Simulation summary

[r2SCAN on HSE06 geometries] wurtzite AlN (P63mc), Ga on Al's site next to Ge on Al's site, charge 0, spin 1/2, about Cs symmetry, nucleus: N with 3 Al at 1.86 to 1.90 Å and 1 Ge at 1.97 Å, 1.97 Å from the atom with the most spin, mean of 2 alike (remark: this charge is never the stable one; in a test radical the isotropic part was over 25% off the all-electron value): ¹⁴N Fermi contact hyperfine constant = 81.6 MHz, ¹⁴N anisotropic hyperfine constant b (A∥ = a + 2b) = 6.43 MHz
[hybrid DFT (HSE06)] hexagonal BN, beryllium-on-boron substitution next to a silicon-on-boron substitution, at the measured lattice, charge -1, spin 1/2, about C1 symmetry, nucleus: N with 2 B at 1.42 to 1.43 Å and 1 Si at 1.70 Å, 1.7 Å from the atom with the most spin (remark: this charge is never the stable one): ¹⁴N Fermi contact hyperfine constant = 20.5 MHz, ¹⁴N anisotropic hyperfine constant b (A∥ = a + 2b) = 2.65 MHz, e²Qq/h (¹⁴N) = -1.10 MHz, EFG asymmetry parameter η = 0.03, Voronoi atomic spin population ρ = 0.052 electrons, site-projected net spin of s character (PAW sphere) = 0.007 electrons
[hybrid DFT (HSE06)] GaN, rhenium-on-gallium substitution, charge +2, spin 1, about C3v symmetry, nucleus: N with 1 Re at 1.92 Å and 3 Ga at 2.02 to 2.04 Å, 1.92 Å from the atom with the most spin, mean of 3 alike: ¹⁴N Fermi contact hyperfine constant = -1.56 MHz, ¹⁴N anisotropic hyperfine constant b (A∥ = a + 2b) = -1.36 MHz, e²Qq/h (¹⁴N) = 0.35 MHz, EFG asymmetry parameter η = 0.88, Voronoi atomic spin population ρ = 0.085 electrons, site-projected net spin of s character (PAW sphere) = -0.001 electrons
[hybrid DFT (HSE06)] beta-Si3N4 (P63/m), C on Si's site next to Hf on Si's site, charge -1, spin 1/2, about Cs symmetry, nucleus: N with 1 C at 1.38 Å, 1 Si at 1.69 Å and 1 Hf at 2.03 Å, 1.38 Å from the atom with the most spin: ¹⁴N Fermi contact hyperfine constant = -5.41 MHz, ¹⁴N anisotropic hyperfine constant b (A∥ = a + 2b) = 1.65 MHz, e²Qq/h (¹⁴N) = 3.20 MHz, EFG asymmetry parameter η = 0.64, Voronoi atomic spin population ρ = 0.025 electrons, site-projected net spin of s character (PAW sphere) = -0.002 electrons